DFT results

When Sb2SeTe2 (space group P-1) is calculated with MACE-MPA-0+D3(BJ) (machine-learned potential), the lowest optical phonon at the zone centre (negative if imaginary) is 37.57 cm⁻¹.
When the neutral point defect Va_Ru (next to 4 Al and 4 Nb) in Al3 Nb2 Ru6 Ti1 (space group I4/mmm) (24-atom supercell, elemental reference states) is calculated with rev-vdW-DF2 (remark: doubtful: it includes the strain energy of another functional's geometry), the formation energy is 2.2 eV.
When the point defect Se_Te in Ni1 Te1 (space group R3m) (substituted fraction x = 1/15) is calculated with SevenNet-l3i5 (machine-learned potential), the substitution energy is -0.1 eV.
We ran HSE06 hybrid DFT on the point defect Nb_Cu in 3R-LaCuO₂ (substituted fraction x = 1/8) and found that its calculated widest gap near the Fermi level is 0.965 eV, its calculated gap between filled and empty levels is 0.965 eV, its net spin moment of the cell is 2 μB and its largest spin moment on one atom is 1.431 μB.
When the neutral point defect Va_Ti in B2 Mn1 O6 Ti1 (space group R3̄) (simulation box of 40 atoms) is calculated with DFT (PBEsol), the net spin moment of the cell is 16 μB and the largest spin moment on one atom is 3.565 μB.
We ran r2SCAN meta-GGA on the point defect Mo_Nb in Nb1 S1 (space group P3m1) (substituted fraction x = 1/18) and found that its density of states within about 0.4 eV of the Fermi level is 0.578 states/eV per atom.
We ran vdW-DF-cx on the neutral point defect Al_Ni in Al3 Ni2 Sc1 (space group P6₃/mmc) (simulation box of 48 atoms) and found that its density of states within about 0.4 eV of the Fermi level is 0.437 states/eV per atom.
When Np1 S1 (space group Fm3̄m) is calculated with PBEsol+D4, the net magnetic moment is 1.9 μB/atom.
We ran DFT (PBEsol) on Co3 Ga1 Ti2(101̄0) surface (space group P3̄m1) (7.1 Å thick film) and found that its net magnetic moment is 0.0 μB/atom.
When Cu1 Sr2(101) surface (space group I4/mcm) (5.1 Å thick film) is calculated with r²SCAN+SOC, the calculated band gap is 0.0 eV.
We ran DFT (PBEsol) on Br3 Ca3 P1 (space group Pm3̄m) and found that its Poisson's ratio (Hill average) is 0.235, its longitudinal speed of sound in a polycrystal is 4.735 km/s, its transverse speed of sound in a polycrystal is 2.786 km/s and its elastic Debye temperature is 303.0 K.
We ran PET-OMat-S (machine-learned potential) on the neutral point defect Va_Ti (7-fold site) in Cu1 Si4 Ti4 (space group C2/m) (27-atom supercell, elemental reference states) and found that its formation energy is 3.3 eV.
We ran TM on the point defect Se_As (site 2 of 4) in As4 B2 In3 Sb1 (space group P1) (substituted fraction x = 1/16) (remark: doubtful: it includes the strain energy of another functional's geometry) and found that its substitution energy is -0.2 eV.
When the point defect Nb_Bi (site 1 of 2) in β-BiTaO₄ (substituted fraction x = 1/4) is calculated with DFT (PBEsol) (remark: doubtful: differences from other cells or methods may come from unequal k-meshes, smearings or other settings), the largest spin moment on one atom is 0.761 μB.
We ran PET-OMat-S (machine-learned potential) on the (010) surface of Co4PdNi3 (space group C2/m) (5.0 Å film) and found that its surface energy is 2.2 J/m2.
When the neutral point defect Va_O (site 3 of 3) in Ba1 O6 V2 (space group C2/m) (27-atom supercell, elemental reference states) is calculated with DFT (PBEsol), the formation energy is 4.7 eV.
We ran DFT (PBEsol) on HfSnO4 (space group P2/c) and found that its calculated smallest direct gap is 3.395 eV.
When a neutral Cd vacancy in PbCdSn2Te4 (space group P2/m) (32-atom cell, from the pure elements) is calculated with r²SCAN+rVV10+SOC (remark: doubtful: it includes the strain energy of another functional's geometry), the formation energy is 1.1 eV.
When the point defect Li_Si in Cr3Si-type Mo₃Si (substituted fraction x = 1/8) is calculated with r²SCAN+rVV10 (remark: doubtful), the substitution energy is 2.2 eV.
When the point defect Cd_Ru in Al3 Ru2 (space group I4/mmm) (substituted fraction x = 1/10) is calculated with HSE06 hybrid DFT, the density of states within about 0.4 eV of the Fermi level is 0.176 states/eV per atom.
When the point defect Li_Pd in Mg1 Pd2 Pt1 (space group P4/mmm) (substituted fraction x = 1/16) is calculated with r²SCAN+rVV10+SOC, the density of states within about 0.4 eV of the Fermi level is 0.708 states/eV per atom.
We ran LC-ωPBE on ordered Ba₀.₂₅Sr₀.₅Ca₀.₂₅Zr₀.₅Ti₀.₅O₃ (space group R3m) and found that its calculated band gap is 9.5 eV.
When the neutral point defect Caᵢ in Ca1 Cs4 F5 (space group I4/m) (simulation box of 30 atoms) is calculated with r2SCAN meta-GGA, the largest shift of a host atom is 2.918 Å.
When the point defect Ga_Si in Mn2 Si1 Ta1 (space group Fm3̄m) (substituted fraction x = 1/8) is calculated with HSE06 hybrid DFT (remark: doubtful: it includes the strain energy of another functional's geometry), the substitution energy is 0.2 eV.